Computed values

Task: estimate the r2SCAN+rVV10 result for a free-standing (010) film of 6 cation layers cut from polar orthorhombic (Pca21) Hf0.5Zr0.5O2 (polar axis c, Hf and Zr in alternate planes, with 1 H2O taken up on each face per 27 Å² cell) (remark: not checked against measurements).
Answer: E_form from bulk monoclinic P21/c and free molecular H₂O at 0 K 306.9 meV per cation and relative energy of the parent bulk polymorph, referenced to bulk monoclinic P21/c 38.7 meV per cation